With LDA, we obtain for zinc silicon nitride (ZnSiN2) [R3m] a formation energy of -1.03 eV per atom. With PET-MAD-S 1.6 (machine-learned potential), we obtain for ordered In0.5Al0.5P0.5As0.5 [R3m] a formation energy of -0.48 eV per atom. Calculations on Ru2Ni3Si10 [Immm] with PET-OMat-S (machine-learned potential) yield a formation energy of -0.36 eV per atom. Calculations on InSbSeTe2 [R3m] with PET-MAD-S 1.6+D3(BJ) (machine-learned potential) yield a formation energy of -0.35 eV per atom. With PBEsol, we obtain for barium dihydride (BaH2) [Pnma] a formation energy of -0.54 eV per atom. In the lab, it shows a formation enthalpy of -179 kJ/mol (298 K). Calculations on HfSeTe [P3m1] with vdW-DF-cx (remark: doubtful: it includes the strain energy of another functional's geometry) yield a formation energy of -1.07 eV per atom. Calculations on ordered ZnSe0.75Te0.25 [Amm2] with PET-MAD-S 1.6 (machine-learned potential) yield a formation energy of -0.78 eV per atom. With LDA, we obtain for α-GeSe [Pnma] (remark: doubtful: it includes the strain energy of another functional's geometry) a formation energy of -0.21 eV per atom. As measured, it has a formation enthalpy of -50.3 kJ/mol (298.15 K).